4H-carborundum in P63mc, point defect Re(Si), 4H polytype, charge +2, spin 1/2, on the quasi-cubic site of Si, about C1 symmetry, nucleus: Si with 4 C at 1.87 to 1.92 Å, 3.17 Å from the atom with the most spin
functional: HSE
remark: the isotropic part lacks core polarization
²⁹Si Fermi contact term: -43.1 MHz
²⁹Si anisotropic hyperfine parameter b (with A∥ = a + 2b): -5.07 MHz